compound & space group & method & remark & highest optical phonon frequency at Γ [cm-1] \\
\hline
orthorhombic BaAg4S3 & Cmcm & r²SCAN & has imaginary modes; without LO-TO splitting & 264 \\
orthorhombic MnPt5 & Cmmm & r²SCAN & without LO-TO splitting & 215 \\